Within transition-state theory on optB88-vdW//r2SCAN+rVV10, the reaction Ru(EtCp)2 → C14H17Ru* + H* (by C-H scission; Ru(EtCp)2 = bis(ethylcyclopentadienyl)ruthenium) at a full inhibitor layer of butylsilane (bound by SiH3(nBu) → SiC4H11* + ½ H2; 6.1 per nm²), less one molecule per cell, on clean copper (111) surface (1.48 nm² surface unit cell, gas-phase pressure of 10 Pa) (remark: not checked against measurements; a product has no bond to the surface, and might desorb; an unconfirmed saddle; assumes that the H is carried off; with estimated vibrations) is found to have a lg(r_net / s⁻¹) per site, competing pathways excluded, T = 150 °C of -22.0, a lg(r_net / s⁻¹) per site, competing pathways excluded, T = 250 °C of -17.9 and a lg(r_net / s⁻¹) per site, competing pathways excluded, T = 350 °C of -15.1.
H2 adsorbed on β-Si3N4(0001) with 6.0 OH and 6.0 NH per nm², carrying the product of O-H* + Mo(MeCp)(CO)2(NO) → O-Mo(CO)2(NO)* + MeCpH (supercell area of 1.50 nm²) was studied in r2SCAN+rVV10 (remark: the precursor's own reaction is doubtful; the slab has a lower form), where its change in surface dipole moment per simulation cell upon adsorption (positive when its positive end faces outward) equals 0.31 e Å, its ZPVE contribution to the adsorption energy equals 0.16 eV and its ΔS_ads^harm at 250 °C, 1 bar equals -119 J/(mol K).
The reaction Ru(EtCp)(NC4H4) → C11H12NRu* + H* (by C-H scission, on the surface's metal atoms; Ru(EtCp)(NC4H4) = (ethylcyclopentadienyl)(pyrrolyl)ruthenium) at a full inhibitor layer of bis(dimethylamino)dimethylsilane (bound by SiMe2(NMe2)2 → SiC4H12N* + C2H6N*; 1.1 per nm²) on bare TiN(100) surface (1.78 nm² surface unit cell, gas-phase pressure of 10 Pa) was studied in transition-state theory on rev-vdW-DF2//r2SCAN+rVV10 (remark: not checked against measurements; an unconfirmed saddle; with estimated vibrations), where its lg(k_rev/s⁻¹), T = 250 °C equals 8.8 and its log10 of the reaction probability at 250 °C equals -16.9.
The reaction Ru(EtCp)2 → C14H17Ru* + H* (by C-H scission, and then H2O leaves to the gas; Ru(EtCp)2 = bis(ethylcyclopentadienyl)ruthenium) at a full inhibitor layer of 3-hexyne (bound by hexyne + H* → C6H11*; 2.7 per nm²), less one molecule per cell, on amorphous MoO3, OH coverage 4.1 nm⁻² (native MoOx model) (supercell area of 1.46 nm²) was studied in optB88-vdW//r2SCAN+rVV10 (remark: not checked against measurements; from a constrained structure, not a true saddle; its electronic state is in doubt; one patch of a glass that a learned potential made), where its ΔE_TS (vs. separated reactants) equals 0.34 eV, its reaction barrier from the adsorbed state equals 1.44 eV and its ΔE_TS, inhibited minus uninhibited surface, each at its best site equals 0.46 eV.
The initial uptake of dichlorobis(cyclopentadienyl)hafnium with no inhibitor on Co(0001) (clean) vs. a-SiO2 (4.1 OH nm⁻²) (10 Pa precursor partial pressure) was studied in transition-state theory on r2SCAN+rVV10 (no better than guessing on published processes) (remark: this method missed its lab check on sticking probabilities; first steps on ideal surfaces, not a film's selectivity; one patch of a glass that a learned potential made; the limits are for a further step that takes 1 s or no time; the reference surface relaxed to a lower form; the slab has a lower form; this approach missed its lab check on selectivity; uptake on Co(0001) may be too high; uptake on SiO2 may be too low), where its lower bound on the base-10 logarithm of the uptake rate on Co(0001) relative to SiO2 at 150 °C equals 0.0 and its upper limit of log10 of the uptake rate on Co(0001) over that on SiO2 at 150 °C equals 2.0.
Within transition-state theory on rev-vdW-DF2//r2SCAN+rVV10, the reaction [C2H5O]* + Hf(NMe2)4 → NMe2* + [C2H5O]Hf(NMe2)3 (Hf(NMe2)4 = tetrakis(dimethylamido)hafnium) at a full inhibitor layer of ethanol (bound by EtOH → C2H5O* + H*; 5.1 per nm²), less one molecule per cell, on clean C54-TiSi2(001) (1.57 nm² surface unit cell, gas-phase pressure of 10 Pa) (remark: not checked against measurements; a lower path may exist; from a constrained structure, not a true saddle; other bonds change too; the slab has a lower form; with estimated vibrations) is found to have a lg(r_net / s⁻¹) per site, competing pathways excluded, T = 150 °C of -21.8, a lg(r_net / s⁻¹) per site, competing pathways excluded, T = 250 °C of -19.0 and a lg(r_net / s⁻¹) per site, competing pathways excluded, T = 350 °C of -17.1.
Within transition-state theory on optB88-vdW//r2SCAN+rVV10, the reaction MoCl5 → MoCl4* + Cl* at a full inhibitor layer of pinacolborane (bound by HBpin → BC6H12O2* + ½ H2; 2.6 per nm²) on bare Mo(110) (1.54 nm² cell, gas at 10 Pa) (remark: not checked against measurements; each molecule is taken to wait as the bound ion; from a constrained structure, not a true saddle; other bonds change too; the top may be a constrained point on the way into the layer; with estimated vibrations) is found to have a lg(k_rev/s⁻¹), T = 400 °C of -13.5.
Within HSE06-D3(BJ)//r2SCAN+rVV10, the reaction [C4H9S]* + MoCl5 → Cl* + [C4H9S]MoCl4 at a full inhibitor layer of butanethiol (bound by BuSH + OH* → C4H9S* + H2O; 5.8 per nm²), less one molecule per cell, on hydroxylated hexagonal La2O3(0001), with 10.0 OH per nm² (1.20 nm² cell) (remark: not checked against measurements; other bonds change too; the slab has a lower form; the surface has many forms, and lower ones may exist) is found to have a ΔE_rxn (separated reactants → separated products) of -0.63 eV.
The reaction Si-H* + Hf(NEtMe)4 → Si-NEtMe* + HfH(NEtMe)3 (Hf(NEtMe)4 = tetrakis(ethylmethylamido)hafnium) on H-terminated 4H-SiC(0001) (one H per surface Si atom) (supercell area of 1.56 nm²) was studied in r2SCAN+rVV10 (remark: not checked against measurements; on the hexagonally stacked one of this polytype's two terraces), where its ΔE_rxn (separated reactants → separated products) equals 0.86 eV.
Within transition-state theory on r2SCAN+rVV10, the reaction RuCp2 → Ru(C5H5)* + C5H5* (RuCp2 = bis(cyclopentadienyl)ruthenium) on amorphous InGaZnO4 with 6.9 OH per nm² (1.16 nm² cell, gas at 10 Pa) (remark: this method missed its lab check on sticking probabilities; one patch of a glass that a learned potential made; other bonds change too; the saddle may be that of another motion; the slab has a lower form; with estimated vibrations) is found to have a log10 of the prefactor of the reaction from the adsorbed state in s⁻¹ at 250 °C of 11.9 and a log10 of the first-order rate constant for reaction of the adsorbed species, in s⁻¹, at 250 °C of -11.3.
Within transition-state theory on r2SCAN+rVV10, H2O adsorbed on a full inhibitor layer of HCOOH (bound by HCOOH → CHO2* + ½ H2; 7.4 per nm²) on clean tungsten (110) surface (supercell area of 1.48 nm²) (remark: this method missed its lab check on layers' densities and losses) is found to have an activation energy of non-dissociative desorption at 250 °C (Arrhenius) of 0.52 eV, a log₁₀ of the Arrhenius prefactor for desorption of the intact molecule, in s⁻¹, at 250 °C of 15.6, a common logarithm of k_des in s⁻¹ for the molecularly adsorbed species leaving intact at 150 °C of 9.4, a common logarithm of k_des in s⁻¹ for the molecularly adsorbed species leaving intact at 250 °C of 10.6, a common logarithm of k_des in s⁻¹ for the molecularly adsorbed species leaving intact at 350 °C of 11.4 and a common logarithm of k_des in s⁻¹ for the molecularly adsorbed species leaving intact at 450 °C of 11.9.
Within HSE06-D3(BJ)//r2SCAN+rVV10, the reaction O-[C3H9Si]* + Si(NCO)4 → O-Si(NCO)3* + [C3H9Si]NCO at a full inhibitor layer of (dimethylamino)trimethylsilane (bound by SiMe3(NMe2) + H* → SiC3H9* + C2H7N; 2.8 per nm²) on non-crystalline SiO2 with 4.1 surface OH groups per square nanometer (supercell area of 1.45 nm²) (remark: not checked against measurements; an unconfirmed saddle; one patch of a glass that a learned potential made; the slab has a lower form) is found to have a ΔE_TS (vs. separated reactants) of 1.88 eV and a reaction barrier from the adsorbed state of 2.65 eV.
Within transition-state theory on rev-vdW-DF2//r2SCAN+rVV10, the reaction [C2H3O2]* + Ru(acac)2(CO)2 → [C2H3O2]Ru(acac)2(CO)* + CO (Ru(acac)2(CO)2 = bis(acetylacetonato)dicarbonylruthenium) at a full inhibitor layer of acetic acid (bound by AcOH → C2H3O2* + ½ H2; 7.6 per nm²), less one molecule per cell, on bare Ru(0001) (1.57 nm² cell, gas at 10 Pa) (remark: not checked against measurements; an unconfirmed saddle; the top may be a constrained point on the way into the layer; with estimated vibrations) is found to have an Arrhenius E_a of the reaction from the adsorbed state at 250 °C of 2.88 eV, a log10 of the first-order rate constant for reaction of the adsorbed species, in s⁻¹, at 250 °C of -16.4, a lg(k_rev/s⁻¹), T = 250 °C of 2.7 and a log10 of the reaction probability at 250 °C of -28.9.
The reaction O-H* + Ru(tmm)(CO)3 → O-Ru(CO)3(tmm·H)* (Ru(tmm)(CO)3 = tricarbonyl(trimethylenemethane)ruthenium) at a full inhibitor layer of (dimethylamino)trimethylsilane (bound by SiMe3(NMe2) + H* → SiC3H9* + C2H7N; 2.8 per nm²), less one molecule per cell, on wurtzite-structure (B4) CoO(0001) with 5.7 bridging OH per nm², standing in for the native oxide of cobalt (1.40 nm² surface unit cell, gas-phase pressure of 10 Pa) was studied in transition-state theory on rev-vdW-DF2//r2SCAN+rVV10 (remark: not checked against measurements; this method nearly closes the oxide's gap; with estimated vibrations), where its log10 of the first-order rate constant for reaction of the adsorbed species, in s⁻¹, at 250 °C equals -2.3.
Within transition-state theory on rev-vdW-DF2//r2SCAN+rVV10, H2O adsorbed on a full inhibitor layer of 1-hexyne (bound by BuCCH + OH* → C6H9* + H2O; 5.0 per nm²) on amorphous HfO2 with 6.7 OH per nm² (1.19 nm² cell, gas at 10 Pa) (remark: r2SCAN+rVV10 missed its lab check on layers' densities and losses; one patch of a glass that a learned potential made; the reference surface relaxed to a lower form) is found to have a log10 of the equilibrium fractional coverage by the intact molecule at 250 °C, ignoring reactions of -5.1.
The reaction [C6H5FN]* + MoCl5 → Cl* + [C6H5FN]MoCl4 at a full inhibitor layer of FC6H4NH2 (bound by FC6H4NH2 + OH* → C6H5NF* + H2O; 3.6 per nm²) on non-crystalline Al2O3 with 7.2 surface OH groups per square nanometer (1.11 nm² surface unit cell, gas-phase pressure of 10 Pa) was studied in transition-state theory on HSE06-D3(BJ)//r2SCAN+rVV10 (remark: not checked against measurements; from a constrained structure, not a true saddle; one patch of a glass that a learned potential made; the adsorbed precursor is ionized, so this holds only at about one per cell; the constraint may raise the top; the slab has a lower form; with estimated vibrations), where its Arrhenius E_a of the reaction from the adsorbed state at 400 °C equals 1.87 eV and its log10 of the first-order rate constant for reaction of the adsorbed species, in s⁻¹, at 400 °C equals -3.7.